orthorhombic ZnIr2Mo (space group Cmmm) was studied in DFT-PBEsol, where its near-Fermi-level density of states (DOS, window half-width ≈ 0.4 eV) equals 0.531 states/eV per atom.

Within DFT-PBEsol, trigonal GaIn2Sc3N6 (space group P3m1) is found to have a m_h* (harmonic average over directions) of 0.688 m₀, a Hill shear modulus of 49.03 GPa, a Young's modulus (Voigt–Reuss–Hill average) of 132.1 GPa, an elastic constant C11 of 231.4 GPa and an elastic constant C12 of 124.4 GPa.